Simulation summary

At the HSE06 hybrid DFT level, the manganese-fluorine pair (Mn_Ga–F_i) in wurtzite gallium(III) nitride (P6_3mc, #186) (charge 0, spin 3/2, about Cs symmetry, nucleus: Ga with 4 N at 1.94 to 1.98 Å, 3.22 Å from the atom with the most spin, mean of 2 alike) (remark: the isotropic part lacks core polarization) shows an isotropic ⁶⁹Ga hyperfine coupling a of 19.2 MHz and an axial ⁶⁹Ga hyperfine coupling b (A∥ = a + 2b) of 1.14 MHz.